DFT results

Task: estimate the r2SCAN+rVV10 result for the reaction [C2H5O]* + HfCl4 → Cl* + [C2H5O]HfCl3 at a full inhibitor layer of ethanol (bound by EtOH → C2H5O* + ½ H2; 4.7 per nm²) on clean (111) surface of copper (1.48 nm² surface unit cell).
Answer: Hf–O distance between the reacting atoms in the transition state 1.88 Å, Hf–Cl distance between the reacting atoms in the transition state 3.41 Å and Cl–Cu distance between the reacting atoms in the transition state 2.57 Å